DFT results

compound & case & theory & remark & minimum P-Ni distance from the solute [Å] & minimum P-Si distance from the solute [Å] & QTAIM charge of the P solute [e] & Voronoi volume of the P solute [Å³] \\
\hline
P_Si at the NiSi$_2$(111)/3C-SiC(111) coincidence interface with Si termination on both sides & site of lowest segregation energy, one solute atom per 1.13 nm², near-coincidence match of 9:13 surface cells, in-plane rotation 13.9°, misfit accommodated by straining SiC 2.9% and 2.9% & r2SCAN meta-GGA & an idealized interface, with no sites tried inside the SiC & 2.27 & 2.30 & -0.84 & 15.5 \\